crystal	case	theory	remark	shortest O-Cu bond length between adsorbate and surface [Å]
As(OEt)3 adsorbed on bare Cu(111)	not dissociated, surface concentration 0.67E14 cm-2	vdW-DF2	at best metastable, as a reacted form is lower in r2SCAN+rVV10	2.32